First-principles data

orthorhombic Fe₆Co₂Pt₃Ni (Amm2, #38), (100) in-plane biaxial strain of +2.25% by EAM (force field) → energy relative to the unstrained cell 1.609 meV/atom, mean in-plane stress, positive in tension 0.346 GPa
monoclinic Ge₃Si₄C₃ (Cm, #8), under biaxial strain of +1.5% in the (100) plane, other dimensions fixed by r2SCAN meta-GGA → density of states within about 0.2 eV of the Fermi level 0.082 states/eV per atom, energy relative to the unstrained cell 5.504 meV/atom, mean in-plane stress, positive in tension 3.964 GPa
LiNb3O8 (P21/c) by DFT (PBEsol) → static dielectric constant 35.6; vs experimental value: static permittivity 34
pyrochlore Lu₂V₂O₇, at a pressure of 8 GPa by r2SCAN meta-GGA → volume 10.7 Å³/atom
triclinic WSeTe (P-1, #2), atomic ordering with C2/m symmetry by r²SCAN+D3(BJ) → density of states within about 0.4 eV of the Fermi level 0.237 states/eV per atom
R-diniobium pentoxide, ε_[001] = -1.2%, uniaxial by HSE06 hybrid DFT → calculated band gap 3.68 eV; vs experimental value: Nb2O5 (phase not stated): band gap 3.4 eV (n-type)
ordered W₀.₅Mo₀.₅O₃, sheet by PBE0@PBE (remark: doubtful) → ionization energy 10.30 eV
rhombohedral ZnNiO₂ (R3m, #160), parallel spins by WC → volume 11.3 Å³/atom